[SCAN+rVV10] Ba3PtAu2P3 in R32: formation energy = -1.15 eV/atom
[GGA-PBEsol] Ag2AuTlTiS4 in #111: formation energy = -0.52 eV/atom
[AM05] intermetallic SrZnGa in #194: formation energy = -0.32 eV/atom
[HSE06 hybrid DFT] intermetallic VIr3 in #59 (remark: doubtful: it includes the strain energy of another functional's geometry): formation energy = -0.54 eV/atom
[r2SCAN+SOC] intermetallic LaAgAu2 in #139: formation energy = -0.61 eV/atom
[HSE06 hybrid DFT] In2PbCl6 in R3 (remark: doubtful: it includes the strain energy of another functional's geometry): formation energy = -1.13 eV/atom
[BEEF-vdW] Li2YBiTe4 in P2/m: formation energy = -0.91 eV/atom
[SCAN+rVV10] Ga3As2Sb in #156: formation energy = -0.25 eV/atom
[PET-OMAD-S (machine-learned potential)] MgIn2Se4 in Fd-3m: formation energy = -0.70 eV/atom
[PET-OMat-S (machine-learned potential)] intermetallic PdPtZn10 in #12: formation energy = -0.23 eV/atom
[PET-OMat-S (machine-learned potential)] intermetallic Mn6FeCoNi4 in #139: formation energy = -0.03 eV/atom
[GGA-PBEsol] nickel(II) sulfide in #216: formation energy = -0.40 eV/atom [measured: NiS (millerite, R3m): formation enthalpy = -82 kJ/mol (298.15 K)]
[PET-MAD-S 1.6 (machine-learned potential)] Ca2CN2BrI in Cm: formation energy = -1.57 eV/atom
[HSE06 hybrid DFT] intermetallic Ag6Al in #12: formation energy = -0.03 eV/atom
[HSE06 hybrid DFT] intermetallic Ta5Rh in #65: formation energy = -0.25 eV/atom
[HSE06 hybrid DFT] intermetallic CdSn3 in #139: formation energy = 0.15 eV/atom
[GGA-PBEsol] Sr3Mg3N2Sb2 in #69: formation energy = -0.79 eV/atom
[r2SCAN meta-GGA] SrCaTi2SnO8 in #8: formation energy = -3.02 eV/atom
[GGA-PBEsol] LiZn2AlO4 (lithium zinc aluminum oxide) in #121: formation energy = -2.11 eV/atom
[SOGGA] intermetallic CaSc2Pt3 in #123: formation energy = -1.04 eV/atom
[BLYP] Mg2La2Ag3AuAl2 in #5 (remark: doubtful: it includes the strain energy of another functional's geometry): formation energy = -0.47 eV/atom
[r2SCAN meta-GGA] Li2MgGeSe4 in #82: formation energy = -1.06 eV/atom
[WC] BaMo2O4 (barium molybdenum oxide) in #74 (remark: doubtful: it includes the strain energy of another functional's geometry): formation energy = -1.90 eV/atom
[SevenNet-l3i5 (machine-learned potential)] InAl4SbP4 in #8: formation energy = -0.45 eV/atom